Simulation summary

- aqueous [In(C2H4NO2)(H2O)4]²⁺ ion, octahedral, singlet, ligand bound by 1 O on N and 1 carbonyl O, protonated at amide N; ligand, in any protonation state: acetohydroxamate: ωB97M-V/SMD//B3LYP-D4 with no outer waters Wiberg bond order from In to the ligand's O on N 0.46, Wiberg bond order from In to the ligand's carbonyl O 0.37, smallest In–O(water) Wiberg bond index (WBI) 0.29, WBI_max(In–OH₂) 0.32
- aqueous [In(NH2OH)(OH)(H2O)4]²⁺ ion, octahedral, singlet, ligand bound by 1 O on N, protonated at amine N; ligand, in any protonation state: hydroxylamine: ωB97M-V/SMD//B3LYP-D4 with no outer waters Wiberg bond order from In to the ligand's O on N 0.42, WBO(In–OH) 0.54, smallest In–O(water) Wiberg bond index (WBI) 0.28, WBI_max(In–OH₂) 0.30